Simulation summary

PET-OMat-S (machine-learned potential) gives CrMoC2 [R-3m] an elastic constant C44 of 158.8 GPa, a Poisson's ratio (Hill average) of 0.273, a longitudinal speed of sound in a polycrystal of 7.587 km/s, a transverse speed of sound in a polycrystal of 4.242 km/s and an elastic Debye temperature of 663.7 K.
DFT-PBEsol predicts that In3AlP4 [R3m] (+2% biaxial strain in the (0001) plane) has a lowest optical phonon at the zone centre (negative if imaginary) of 45.85 cm⁻¹.
SevenNet-0 (machine-learned potential) gives NbTaN2 [P-62m] (+4.5% shear deformation between [1-100] and [0001]) an energy relative to the unstrained cell of 10.06 meV/atom and a shear stress of 6.421 GPa.
r2SCAN+rVV10 gives Sn2S3Se [Cm] (Cm site ordering, fraction of unlike pairs = 33%) a volume of 24 Å³/atom.
DFT-PBE gives a sheet of Sn2SSe (+2.4% uniaxial strain along a shortest lattice vector) (remark: without LO-TO splitting) a top optical phonon of 269 cm-1.
SevenNet-0 (machine-learned potential) predicts that Ge2ZrSiO6 [Pmm2] has a volume of 13 Å³/atom.
PET-OMat-S (machine-learned potential) gives Y2NiO4 [I4/mmm] a volume of 12 Å³/atom.
DFT-PBEsol predicts that CdCrMnO4 [C2/c] (+3.6% shear strain between [100] and [010]) has a calculated smallest direct gap of 0.525 eV.
PET-OMAD-S (machine-learned potential) predicts that Sr5Cl2Br8 [P4/n] has a volume of 30 Å³/atom.
DFT-PBE predicts that TiWB3 [Cmcm] has a density of states within about 0.2 eV of the Fermi level of 0.375 states/eV per atom.
TPSS predicts that PbSi3C2Ge2 [P3m1] (remark: doubtful: it includes the strain energy of another functional's geometry) has an energy of formation of 0.2 eV/atom.
LAK gives PbSnTe2 [Pmma] (remark: doubtful) a density of states within about 0.2 eV of the Fermi level of 0.064 states/eV per atom.